Simulation summary

At the r2SCAN meta-GGA level, CdZnPt2Hf2 [P-1] shows a density of 14.40 g/cm³, a mean distance to the nearest neighbour of 2.727 Å, a mean distance from Zn to its 12 nearest neighbours of 2.917 Å and a mean distance from Cd to its 12 nearest neighbours of 2.959 Å. At the revTPSS level, NiAs-type magnesium telluride (11-20) (10.5 Å thick) shows an ionization energy of 5.43 eV. According to TASK, Ir8Nb [I4/mmm] has a density of states within about 0.2 eV of the Fermi level of 0.787 states/eV per atom. At the DFT-LDA level, an iodine substitutional on tellurium (I_{Te}) (site 2 of 2) in La6GeTe3S2 [C2/m] (1/9 substitution) shows a density of states within about 0.4 eV of the Fermi level of 0.427 states/eV per atom. At the HSE06 hybrid DFT level, Mo3TaTi (010) [Fmm2] (4.5 Å thick) shows a calculated band gap of 0.00 eV. At the DFT (PBEsol) level, BiLi [P4/mmm] shows a volume of 23.1 Å³/atom. At the HSE06 hybrid DFT level, the (10-11) surface plane of MgHfO3 (magnesium hafnate) [R-3] (8.7 Å thick) shows an electron affinity of 2.26 eV. At the BEEF-vdW level, Al2InB2As5 (11-20) [R3m] (5.7 Å thick) (remark: doubtful: it includes the strain energy of another functional's geometry) shows a surface energy of 0.38 J/m2. At the r2SCAN meta-GGA level, ordered GaAs0.5Sb0.5 (010) [Pmn2_1] (16.7 Å thick) shows a surface energy of 0.55 J/m2. At the vdW-DF2 level, a cadmium substitutional on magnesium (Cd_{Mg}) in Zn6TiMg [P4/mmm] (1/4 substitution) shows a density of states within about 0.4 eV of the Fermi level of 0.519 states/eV per atom. At the r²SCAN+SOC level, BaAg3In [I4mm] shows a density of states within about 0.2 eV of the Fermi level of 0.443 states/eV per atom. At the DFT-LDA level, Cs2SiH6 (110) [Fm-3m] (8.9 Å thick) shows an electron affinity of 2.31 eV. According to HSE06 hybrid DFT, NiRu3Mo2 (11-20) [P3m1] (6.8 Å thick) has a calculated band gap of 0.00 eV. According to rev-vdW-DF2, a neutral boron interstitial defect (B_{i}) in CuZr4C2 [Cmcm] (cell size N_atoms = 28) has a density of states within about 0.4 eV of the Fermi level of 0.607 states/eV per atom. According to rMS-RPBEl, a 2D sheet of Ti2Hf3S4Se6 has an ionization energy of 5.67 eV. At the HISS level, the (11-20) surface of ScZrPSe [R3m] (9.2 Å film) shows a calculated band gap of 0.00 eV.